According to DFT (r2SCAN), TiSnSe in P3m1 has a calculated band-gap energy of 0.00 eV. At the DFT (PBEsol) level, ordered Sn0.2Si0.8C in P3m1 shows a lattice parameter a of 3.174 Å and a unit-cell edge length c of 13.07 Å. At the DFT (LDA) level, the Pd6Ge2Si(10-10) surface in P-62m (5.8 Å slab) shows a calculated band-gap energy of 0.00 eV. At the hybrid DFT (HSE06) level, the Ge(111) surface (hydrogen-terminated film, 13.3 Å thick) shows a calculated band-gap energy of 0.91 eV. According to WC, the B3 BeS(110) surface (20.7 Å slab) (remark: doubtful: it includes the strain energy of another functional's geometry) has a surface energy per unit area of 0.93 J m⁻². According to DFT (PBE), a neutral Cu vacancy (VCu) in delafossite CuScO2 in R-3m (28-atom supercell) has a total magnetization of the cell of 1.001 Bohr magnetons and a maximum site-projected spin moment of 0.144 Bohr magnetons. At the DFT (PBEsol) level, Al6GaBP8 in F-43m shows a hardness (Vickers, empirical estimate) of 7.817 GPa, a polycrystalline longitudinal sound velocity of 7.782 km/s, a transverse wave speed cT in a polycrystalline solid of 4.420 km/s and a Debye temperature from elastic constants of 546.4 K. According to DFT (PBEsol), gamma-TiCu in P4/nmm has a D(E) averaged from about 0.2 eV below to about 0.2 eV above EF of 0.625 states/eV per atom and a mean Fermi velocity ⟨vF⟩ of 3.790 10⁵ m/s. According to revPBE, neutral Cu at an interstitial site (Cu(i)) in PbGeSi14 in P-42m (32-site supercell, all Δμ = 0 relative to the elemental phases) (remark: doubtful: it includes the strain energy of another functional's geometry) has an E_f of 1.59 eV. According to HSE06@PBE, wurtzite MgTe in P63mc has a calculated band-gap energy of 3.14 eV. Experiment gives it a band gap of 3.49 eV (β, wurtzite, direct). According to DFT (PBE), the ordered Ga0.4Al0.6As(11-20) surface in R3m (8.1 Å slab) has an E_vac − E_CBM of 4.09 eV. According to DFT (PBEsol), the TaC(10-10) surface in P63mc (11.8 Å slab) has a mean nearest-neighbor separation of 2.041 Å, a film thickness measured between the outermost atomic centers of 10.75 Å and a separation of the closest pair of atoms of 1.968 Å. According to RPBE, the MnP-type NiSi(001) surface in Pnma (11.0 Å slab) (remark: doubtful: it includes the strain energy of another functional's geometry) has a surface energy per unit area of 1.67 J m⁻². According to DFT (r2SCAN), the LiZn3(0001) surface in P63/mmc (8.6 Å slab) has a workfunction of 4.22 eV. According to PET-OMat-S (machine-learned potential), CoNiCu in P3m1 has a volume per atom of 11.1 A^3/atom. According to WC, a neutral N interstitial in ScN in Fm-3m (32-atom cell, N-rich) (remark: doubtful: it includes the strain energy of another functional's geometry) has an E_f of 4.13 eV. At the SevenNet-l3i5 (machine-learned potential) level, lithium niobite (LiNbO2) shows a formation energy per atom of -2.33 eV atom⁻¹. At the DFT (PBE) level, Sb substituting for Ta in a sheet of TaSe2 (8.33% Sb) shows a D(E) averaged from about 0.4 eV below to about 0.4 eV above EF of 0.518 states/eV per atom. According to SevenNet-0 (machine-learned potential), the (100) surface of SrFe2As2 in I4/mmm (6.0 Å film) has a surface energy per unit area of 1.14 J m⁻². According to DFT (r2SCAN), a neutral Al-on-Sc antisite (AlSc) in ordered Sc0.25Al0.75N in Pm-3m (32-atom supercell) has a mean outward relaxation of the nearest neighbours around the defect of -0.083 Å and a max. displacement of host atoms of 0.083 Å. At the PET-OMat-S (machine-learned potential) level, a neutral K-on-Rb antisite in RbKH2 in R-3m (28-atom cell, from the pure elements) shows an E_f of -0.07 eV. According to PBE+D3(BJ), Cu2AlN2I in I-4m2 (remark: doubtful: it includes the strain energy of another functional's geometry) has a formation energy per atom of -0.06 eV atom⁻¹. At the DFT (LDA) level, the Si(110) surface in C2/m (hydrogen-terminated film, 13.9 Å thick) shows a calculated lowest direct bandgap of 1.360 eV. Measurements on bulk Si (crystalline silicon, Fd-3m) find a smallest direct gap of 3.35 eV (E0' transition). According to TPSS, Ba2FeNbO6 in Pmm2 (remark: not the ground state) has a magnetization M of 0.41 Bohr magnetons per atom. At the DFT (PBE) level, the rock-salt PbS(001) surface (14.8 Å slab) shows an E_vac − E_CBM of 3.47 eV. In experiments on PbS (Fm-3m), the electron affinity is 4.6 eV (300 K). At the MACE-MPA-0 (machine-learned potential) level, a Zn-for-Al substitution (ZnAl) (site 4 of 4) in ordered AlP0.75Sb0.25 in R3m (1-in-16 replacement) shows an energy of substitution of 0.52 eV. At the DFT (PBEsol) level, ScInAl2O6 in R3 shows a ρ_calc of 5.148 g/cc, a mean nearest-neighbor separation of 1.925 Å, a lattice parameter a of 5.110 Å, a unit-cell edge length c of 13.25 Å, an average distance d_avg from Sc to the 6 nearest atoms of 2.129 Å and an average distance d_avg from In to the 6 nearest atoms of 2.193 Å. At the DFT (PBEsol) level, the SrRu2As2(100) surface in I4/mmm (8.3 Å slab) shows a D(E) averaged from about 0.2 eV below to about 0.2 eV above EF of 0.778 states/eV per atom. According to DFT (r2SCAN), a Zr-for-Y substitution (ZrY) in YPtSb in F-43m (1-in-8 replacement) (remark: doubtful: it includes the strain energy of another functional's geometry) has an energy of substitution of 1.34 eV. According to hybrid DFT (HSE06), the trigonal Te(0001) surface (15.9 Å slab) has a workfunction of 4.60 eV. Measurements on Te (P3121) find a work function of 4.7 eV (contact potential). According to DFT (PBEsol), the VW2Si6(010) surface in C2/m (6.7 Å slab) has a D(E) averaged from about 0.2 eV below to about 0.2 eV above EF of 0.879 states/eV per atom. At the DFT (PBE) level, the (100) surface of Sn in Imma (8.6 Å film) shows a mean nearest-neighbor separation of 3.053 Å, a film thickness measured between the outermost atomic centers of 5.575 Å and a separation of the closest pair of atoms of 3.044 Å.